r2SCAN-L run on ZrPd6Bi in P4/mmm, neutral Pd-on-Bi antisite, 32-atom cell finished: DOS within ~0.4 eV of E_F = 0.418 states/eV per atom